At the vdW-DF-cx level, a Pb-on-Ge substitution (Pb_Ge) in Cu2Sb-type MnAlGe (#129) (1 out of 8) shows a DOS within ~0.4 eV of EF of 0.518 states/eV per atom, a spin polarisation near the Fermi level of -11.72 %, a net spin magnetisation per cell of 16.8 μ_B and a largest atomic spin magnetic moment of 2.179 μ_B. According to DFT (PBEsol), a Hf-on-Ti substitution (Hf_Ti) in L12 TiAl3 (1 out of 8) has a DOS within ~0.4 eV of EF of 0.542 states/eV per atom. At the DFT (PBEsol) level, a neutral vacant Al site (Va_Al) (site 2 of 2) in Ti12NiAl3 (#123) (32-site supercell) shows a DOS within ~0.4 eV of EF of 1.295 states/eV per atom. According to r2SCAN meta-GGA, Co2Ga3 (P-3m1) has a DOS within ~0.4 eV of EF of 0.743 states/eV per atom. At the DFT (PBEsol) level, a neutral vacant Pd site (Va_Pd) in MgPd2Au5 (#55) (32-site supercell) shows a DOS within ~0.4 eV of EF of 0.302 states/eV per atom. At the AM05 level, Ba3Mn2CoO9 (R3m) shows a DOS within ~0.4 eV of EF of 0.416 states/eV per atom, a spin polarisation near the Fermi level of -35.33 % and a largest atomic spin magnetic moment of 2.471 μ_B. At the HSE06 hybrid DFT level, a Pd-on-Ni substitution (Pd_Ni) in TaNbNi (#69) (1 out of 12) shows a DOS within ~0.4 eV of EF of 0.721 states/eV per atom. At the DFT-LDA level, Zr substituting for Hf in Hf4Ir3Cu (I4/mmm) (25% Zr) shows a DOS within ~0.4 eV of EF of 0.610 states/eV per atom.